With r2SCAN+U, we obtain for Ra2MnMoO6 (space group Fm-3m) a minimum Mo–O interatomic distance of 1.93 angstrom, a minimum Mn–O interatomic distance of 2.22 angstrom and a minimum Ra–O interatomic distance of 2.94 angstrom.

With r²SCAN, we obtain for RbGeF5 (space group P4/mmm) a minimum Ge–F interatomic distance of 1.76 angstrom and a minimum Rb–F interatomic distance of 2.88 angstrom.

Calculations on ZrAg3RbS4 (space group P-43m) with r2SCAN+rVV10 yield a minimum Zr–S interatomic distance of 2.40 angstrom, a minimum Ag–S interatomic distance of 2.64 angstrom and a minimum Rb–S interatomic distance of 3.06 angstrom.

Calculations on VCsN2 (space group Fd-3m) with r²SCAN yield a minimum V–N interatomic distance of 1.80 angstrom and a minimum Cs–N interatomic distance of 3.45 angstrom.

Calculations on Ru2YCaSi2 (space group P4mm) with r²SCAN yield a minimum Ru–Si interatomic distance of 2.41 angstrom, a minimum Y–Ru interatomic distance of 2.93 angstrom and a minimum Ca–Ru interatomic distance of 3.01 angstrom.

With r2SCAN+rVV10, we obtain for Al2Cu5Te7 (space group C2) a minimum Cu–Te interatomic distance of 2.53 angstrom and a minimum Al–Te interatomic distance of 2.62 angstrom.

With r²SCAN, we obtain for ZnRh4Zr2Sc (space group R-3m) a minimum Zr–Rh interatomic distance of 2.70 angstrom, a minimum Sc–Rh interatomic distance of 2.72 angstrom and a minimum Rh–Zn interatomic distance of 2.78 angstrom.

With r2SCAN+rVV10, we obtain for Cs3Pb2I7 (space group I4/mmm) a minimum Pb–I interatomic distance of 3.12 angstrom and a minimum Cs–I interatomic distance of 3.77 angstrom.

With r2SCAN+rVV10, we obtain for BaLaAuTeSe2 (space group Cmcm) a minimum Au–Se interatomic distance of 2.64 angstrom, a minimum Au–Te interatomic distance of 2.79 angstrom, a minimum La–Se interatomic distance of 3.04 angstrom and a minimum Ba–Se interatomic distance of 3.34 angstrom.

Calculations on Re6Cs4Se13 (space group C2/c) with r2SCAN+rVV10 yield a nearest-neighbour Se–Se distance of 2.40 angstrom, a minimum Re–Se interatomic distance of 2.50 angstrom and a minimum Cs–Se interatomic distance of 3.39 angstrom.

Calculations on Mn5SrAs3 (space group Cmcm) with r²SCAN yield a minimum Mn–As interatomic distance of 2.45 angstrom, a nearest-neighbour Mn–Mn distance of 2.62 angstrom and a minimum Sr–As interatomic distance of 3.19 angstrom.

Calculations on MnYbNaO3 (space group Cmcm) with r2SCAN+U yield a minimum Mn–O interatomic distance of 1.92 angstrom, a minimum Yb–O interatomic distance of 2.20 angstrom and a minimum Na–O interatomic distance of 2.46 angstrom.